Simulation summary

compound & symmetry & case & theory & result \\
\hline
CaTiTeO6 & P312 & - & HSEsol & calculated E_g 4.43 eV \\
Sr2Rh2Si & C2/c & neutral Sr vacancy, Sr-rich & DFT (r2SCAN) & formation energy E_f 2.14 eV \\
Nb5Pt3 & P63/mcm & - & DFT (r2SCAN) & calculated E_g 0.00 eV \\
BFeSi & C2/m & (11-1) surface & DFT (r2SCAN) & γ_surf 1.80 J m⁻² \\